Simulation summary

crystal & space group & case & method & result \\
\hline
Al4 Cu1 Ir2 Pt1 & #21 & - & HISS & calculated band gap 0.0 eV \\
Ge1 Mn2 Se4 & #121 & - & TASK & largest spin moment on one atom 4.288 μB \\
Ag1 Co1 La1 Si2 & #22 & - & PBEsol+SOC & magnetic moment 0.2 μB per atom \\
Ag1 Al1 Hg2 Te4 & #121 & at 1.5 GPa & DFT (LDA) & lowest optical phonon at the zone centre (negative if imaginary) 22.69 cm⁻¹ \\
rhombohedral Ba$_2$BiSbO$_6$ & - & +2% biaxial strain in the (0001) plane, other dimensions held & DFT (r2SCAN) & energy relative to the unstrained cell 11.62 meV/atom; mean in-plane stress, positive in tension 5.641 GPa \\
Hf2 Mg2 Ti1 & #139 & - & hybrid DFT (HSE06) & formation energy 0.0 eV per atom \\
SrZn2Cl4F2 & C2/m & - & SevenNet-0+D3(BJ) (machine-learned potential) & formation energy -2.0 eV per atom \\
Cl6 Na2 Pb1 Sn1 & #146 & - & DFT (r2SCAN) & calculated band gap 3.7 eV \\